Calculated properties

Compound	Space group	System	Theory	Remark	Result
RbFePBr	Cc	+2% uniaxial strain along [001]	DFT (PBEsol)	doubtful	a-axis lattice constant 7.265 Å; b-axis length 11.77 Å; cell parameter along the c axis 5.342 Å; density ρ 3.940 g/cm^3; mean NN distance 2.487 Å; min. Rb–1NN distance 3.403 Å
Zr3CN2	P-3m1, #164	-	DFT (PBEsol)	-	theoretical electronic band gap 0.0 eV
ordered Na0.5Li0.5Cl	R-3m, #166	-	HSE06@PBE	-	theoretical direct band gap 6.719 eV
Zn2HfBa	P4/mmm, #123	-	DFT (PBEsol)	without LO-TO splitting	ω_max(Γ) 152 cm⁻¹
Y2ScInN4	R3m	-2.4% biaxial strain in the (0001) plane	SevenNet-l3i5 (machine-learned potential)	-	energy relative to the unstrained structure 18.30 meV/atom; ⟨σ_∥⟩ (tension positive) -9.233 GPa
NbTi	Pm-3m, #221	-	DFT (PBE)	doubtful	mean magnitude of the group velocity on the Fermi surface 3.733 10⁵ m/s
Si8Ge3C3Sn2	P3m1, #156	under uniaxial strain of +1% in the [0001] direction	DFT (PBE)	-	electronic density of states near the Fermi level (within about 0.4 eV) 0.219 states/eV per atom; energy relative to the unstrained structure 1.070 meV/atom; uniaxial stress (tension positive) 1.632 GPa
GaAgSeTe	P3m1, #156	-2.4% strain along [0001], no Poisson relaxation	DFT (PBEsol)	doubtful	energy relative to the unstrained structure 4.574 meV/atom